Simulation summary

Task: estimate the r2SCAN result for polar orthorhombic HfO2 (space group 29) with cation-site Er at 6.25% and compensating O vacancies on 1.56% of the O sublattice ((111) film, +2% biaxial strain, Hf30Er2O63 SQS cell, homogeneous polarization switching with polar and spacer layers interchanged) (remark: not checked against measurements; another path to the same state is lower).
Answer: barrier height for polarization switching 49.2 meV per formula unit

Q: What does r2SCAN give for TiO2 in P42/mnm (rutile-type structure, in shear on (110) along [001], other stresses relaxed) (remark: past the first instability in r2SCAN)?
A: The lowest Christoffel eigenvalue ρv² over all propagation directions at 3.5% shear strain is 46.0 GPa, the lowest Christoffel eigenvalue ρv² over all propagation directions at 7% shear strain is 45.0 GPa, the lowest Christoffel eigenvalue ρv² over all propagation directions at 14% shear strain is 40.1 GPa and the lowest Christoffel eigenvalue ρv² over all propagation directions at 21% shear strain is 29.8 GPa.

Task: estimate the PBEsol result for the C adatom on the (110) surface of tungsten in Im-3m (C bound to 2 terrace W midway between steps, C–C spacing 8.2 Å parallel to the steps, which run along [1-11] between 11.6 Å terraces on non-reconstructed vicinal (5 4 -1)) (remark: not checked against measurements; on a coarse k-mesh; may be a saddle).
Answer: relative energy (lowest-energy mid-terrace site set to zero) 1 eV

Task: estimate the PBEsol (partly with r²SCAN force constants) + T-matrix and Boltzmann transport result for a Ni-for-Ga substitution in gallium(III) nitride (q = -1, S = 2/2, without phonon–carrier scattering, n_def = 1×10²⁰ cm⁻³) (remark: the same calculation in r2SCAN missed its lab check on dopants that give free carriers; the defect's scattering is probably a little low; leaves out scattering by the defect's spin or reorientation; from a small supercell, whose images affect the defect strongly; sensitive to a small gap between the defect's levels).
Answer: average rate of phonon scattering by defects at 1 THz from bond-stiffness changes alone 0.32 ns⁻¹, average rate of phonon scattering by defects at 1.5 THz from bond-stiffness changes alone 1.9 ns⁻¹, average rate of phonon scattering by defects at 2 THz from bond-stiffness changes alone 8.2 ns⁻¹, average rate of phonon scattering by defects at 3 THz from bond-stiffness changes alone 82 ns⁻¹, average rate of phonon scattering by defects at 4 THz from bond-stiffness changes alone 72 ns⁻¹ and average rate of phonon scattering by defects at 6 THz from bond-stiffness changes alone 44 ns⁻¹

Q: What does LAK on r²SCAN geometries give for a Zn atom (bonded to 4 O; to 5 O without the defect; 2.21 Å from the defect) at an O vacancy (charge 0; the missing O was bonded to 2 Ga and 1 Zn; nearest metals Ga at 0.9 Å, Ga at 2.0 Å, Zn at 2.2 Å, Zn at 2.9 Å and Ga at 3.2 Å) in amorphous InGaZnO_x (In/Ga/Zn molar ratio 2/3/1) (remark: such values missed their lab check; a learned potential made the glass; includes a lasting rearrangement of the glass)?
A: The ⁶⁷Zn C_Q is 11.4 MHz.

Q: What does ωB97X-D3(BJ) give for gas-phase abstraction from RuH2(PF3)4 by atomic hydrogen to form RuH(PF3)4 and H2?
A: The ΔSr(T = 298 K, P = 1 bar) is 20.5 J/(mol K) and the reaction zero-point energy change ΔE_ZPE is 4.0 kJ/mol.

Task: estimate the r2SCAN result for an O atom (bonded to 1 Ga and 2 Zn; 3.56 Å from the defect) at interstitial H (charge +1; as a hydroxyl; nearest metals Zn at 2.3 Å, Zn at 2.5 Å, Ga at 2.6 Å, Zn at 2.8 Å and Zn at 2.9 Å) in amorphous Ga-Zn mixed oxide with a molar Ga-to-Zn ratio of 1:2 (remark: not checked against measurements; a learned potential made the glass; without the cell's charged background, about 0.2 eV higher per unit of positive charge; with the core hole its sign may differ).
Answer: initial-state chemical shift of the O 1s binding energy from its mean in the defect-free film -0.60 eV and O 1s binding energy shift in the initial-state approximation, relative to the same atom without the defect 0.01 eV

Q: What does r²SCAN+rVV10 give for the band of the Ga-O stretch of O bonded to Ga and Mo (mixed with the Mo-O stretch of O bonded to Ga and Mo; the higher in wavenumber of 2 such; one mode per cell) at the reacting site after the step O-H* + O-MoO2Cl* → (O)2MoO2* + HCl (earlier: MoO2Cl2 binds at O-H and loses Cl as HCl) on amorphous InGaZnO4 with 6.9 OH per nm² (1.2 nm² cell) (remark: not checked against measurements; one small patch, and a learned potential made the glass; the product may have lower forms)?
A: The infrared intensity per cell for polarization perpendicular to the surface is 2.5 km/mol.

Task: estimate the r²SCAN+rVV10 with HSE06 band edges result for a Pt-for-Mo substitution in 2H-molybdenum diselenide in P6_3/mmc (growth conditions chosen to minimise the dopant's formation energy, chemical potentials of -0.2 eV (Pt) and -1.14 eV (Mo) referenced to the elements) (remark: not checked against measurements).
Answer: formation energy (charge +2, Fermi level at VBM) 2.98 eV, formation energy (charge +1, Fermi level at VBM) 2.73 eV, formation energy (charge 0, Fermi level at VBM) 3.02 eV, formation energy (charge -1, Fermi level at VBM) 3.72 eV, formation energy (charge -2, Fermi level at VBM) 4.96 eV and E_form (EF at midgap) 3.02 eV

Task: estimate the rev-vdW-DF2 result for S substituting for one Al atom at a depth of 2.9 Å in Al-terminated NiAl(100) (remark: run without spin, though it may be magnetic).
Answer: h_S above the clean-surface top atomic plane -3.30 Å, S displacement from the ideal lattice site 0.45 Å, nearest S–Ni separation 2.25 Å, nearest S–Al separation 2.48 Å, Bader net atomic charge Q(S) -0.98 e and largest atomic displacement in the host lattice 0.82 Å

Task: estimate the B2GP-PLYP-D3(BJ)//ωB97X-D3(BJ) result for the gas-phase dissociative electron attachment e⁻ + P(SMe)3 → P(SMe)2 + SMe⁻ (remark: not checked against measurements).
Answer: Eth (thermochemical, 0 K) 0.85 eV

Task: estimate the r2SCAN result for F hopping between interstitial positions in tantalum hemicarbide in P-3m1 (remark: not checked against measurements).
Answer: activation barrier for 3D migration neglecting zero-point vibrational energy 5.26 eV and activation barrier for 3D migration including zero-point vibrational energy 5.25 eV

Task: estimate the r²SCAN ΔSCF on HSE06 geometries result for a Ge atom (bonded to 4 Si at 2.39 to 2.42 Å; 3.8 Å from the defect's centre; 6.2 Å into the Si0.75Ge0.25 from the other interface) at a Ge vacancy (charge -1; spin moment 1 μB; 7.6 Å into the Si0.75Ge0.25 from the interface) in a stack of commensurately grown Si0.75Ge0.25 on the (001) surface of silicon (remark: atoms' shifts narrowly missed their lab check; one small model of the interface; the mean of any spin-split line).
Answer: Ge 2p binding energy shift with respect to the same atom without the defect -0.33 eV

Task: estimate the r²SCAN with half a core hole result for an O atom (neighbours Ga at 1.84 Å (which has 5 O), Ga at 1.93 Å (5 O), Ga at 1.94 Å (5 O)) in non-crystalline Ga2O3 (pristine structure from quench run 5, 1 eV line broadening, absolute energy scale set by the measured peak of ZnO) (remark: such values missed their lab check; a learned potential made the glass).
Answer: X-ray absorption onset E_onset at the O K edge (0.25 Mb criterion) 532.40 eV, center of gravity of the O K-edge absorption from 528 to 548 eV 539.75 eV, location of the 1st of 3 maxima in the O K-edge absorption cross-section 534.4 eV, energy of the 2nd of 3 maxima in the oxygen K-edge X-ray absorption spectrum 539.6 eV and O K-edge XANES peak position (peak 3 of 3) 542.6 eV

Q: What does r2SCAN give for an O atom (bonded to 1 In and 2 Ga; 2.31 Å from the defect) at an O vacancy (charge 0; the missing O was bonded to 2 In and 2 Ga; nearest metals Ga at 1.3 Å, In at 1.9 Å, In at 2.2 Å, Ga at 2.6 Å and Ga at 3.6 Å) in amorphous In-Ga mixed oxide with a molar In-to-Ga ratio of 1:1 (remark: not checked against measurements; a learned potential made the glass; with the core hole its sign may differ)?
A: The initial-state chemical shift of the O 1s binding energy from its mean in the defect-free film is 0.27 eV and the O 1s binding energy shift in the initial-state approximation, relative to the same atom without the defect is 0.18 eV.

Task: estimate the r2SCAN result for Au_W in a-Ru46W28N26 (mean of the per-site values) (remark: not checked against measurements; a learned potential made the glass; only 2 sites gave a value; sites were chosen for an easy hop of the host's atom).
Answer: barrier to jump into a neighbouring W vacancy 1.15 eV

Q: What does r2SCAN give for mode I cleavage on (310) in silicon in Fd-3m (each fracture surface keeps part of the same atomic plane) (remark: this cut was chosen for its relaxed work, and a flat one may break fewer bonds)?
A: The number of broken bonds per unit area is 12.8 per nm².

Q: What does r2SCAN give for the Ga-vacancy pair (Ga_{Hf}–v_{O}) in HZO in Pc (O site, 2 Hf + 1 Zr neighbours at a mean 2.11 Å, net moment 0 μB at charge +1 and 1 μB at charge 0, metastable form at charge +1) (remark: one charge is never the lowest (negative U); this method missed its lab check)?
A: The donor level (+/0) above Ev is 3.24 eV and the donor level (+/0) below Ec is 1.23 eV.

Task: estimate the PBEsol result for HfO2:(Ca,Ta) in the polar Pca2₁ phase, on 6.25% and 12.5% of cation sites respectively (zero stress, single Hf26Ta4Ca2O64 SQS, single domain, axis 1 ∥ long axis, axis 3 ∥ P (fluorite reference)) (remark: not checked against measurements).
Answer: d33 -1.7 pm/V, d31 -3.1 pm/V, d32 -1.8 pm/V, d15 -1.2 pm/V, d24 13.3 pm/V and d33,f piezo coefficient of a clamped thin film (c-axis direction) -3.33 pm/V

Task: estimate the binary-encounter-Bethe (BEB) theory on Hartree-Fock orbitals with an ωB97M-V threshold result for gaseous InMe2(NCO) (name: (isocyanato)dimethylindium) (remark: this method missed its lab check).
Answer: peak total electron-impact ionisation cross-section 13.7 Å²

Q: What does r²SCAN+rVV10 with PBEsol's Born charges and ε∞ give for rutile TiO2 with 1 Lu_Ti and 1 H_i per 16-f.u. cell (lowest-energy configuration found, relaxed to zero stress, space group P1, ideal rutile axes with a ≤ b, single domain at 0 K and constant strain) (remark: this method missed its lab check; the rutile cell can't hold a distortion that may lower it; the cell is polar, so this may be a frozen ferroelectric's response; undoped rutile TiO2 comes out much too soft)?
A: The smallest principal value of the zero-frequency dielectric tensor is 149, the intermediate principal static dielectric constant is 189 and the highest principal value of the static permittivity tensor is 315.

Task: estimate the TASK result for an extra oxygen atom in an interstitial position near the boundary between HfO2 (amorphous) and WS2 (monolayer) (0.1 Å into the monolayer WS2 from interface 1, bonded to 1 S at charge 0, bonded to 1 H + 1 Hf at charge -2) (remark: one site in one model; the defect moves or rebonds away from this site; the same calculation in HSE06 missed its lab check).
Answer: defect level (0/-2) above the valence band edge of monolayer WS2 1.05 eV

Q: What does ωB97M-V/C-PCM//B3LYP-D4 with no outer waters give for the solution equilibrium [Co(C2H7NO)(H2O)4]^3+ + C2H7NO <=> [Co(C2H7NO)2(H2O)2]^3+ + 2 H2O with water as the solvent (ligand, in any protonation state: ethanolamine) (remark: the same calculation in ωB97M-V/SMD missed its lab check)?
A: The base-10 logarithm of the binding constant K at 25 °C is 18.2.

Task: estimate the PBEsol at r²SCAN's lattice result for the Si-vacancy pair (Si_{Hf}–v_{Hf}) in hafnon (hafnium orthosilicate) (charge -4, C2 symmetry, local vibrational mode: the 3rd highest of 3 found about its light atoms, in a phonon gap) (remark: its lab check passed, but had no case like this).
Answer: harmonic vibrational frequency 723 cm⁻¹